Q: What does rev-vdW-DF2 give for a 2-atom Cu cluster on Si(100)-(2×1):F with one F on each dimer atom (most stable structure found, including reactions with the surface) (remark: the same calculation in r2SCAN+rVV10 missed its lab check; an atom lies within the surface; it reacts with the surface, and a lower structure may well be missing)?
A: The formation energy per metal atom (reference: bulk metal) is 1.33 eV and the cluster binding energy per atom with respect to atoms in vacuum (> 0 if bound) is 2.27 eV.